Formula  System  Functional  Effective coordination number (ECN) of Al  Average first-shell bond length of Al [Å]  Effective coordination number (ECN) of Zn  Average first-shell bond length of Zn [Å]  Effective coordination number (ECN) of Zr  Average first-shell bond length of Zr [Å]
zinc and zirconium co-doped AlN, hexagonal BN-like polymorph with planarity enforced, 16.7% and 16.7% of cation sites respectively  clamped to the wurtzite phase's (0001) plane at -1% biaxial strain, one quasi-random Al32Zn8Zr8N48 cell  r2SCAN+rVV10  3.3  1.819  3.2  1.915  4.0  2.028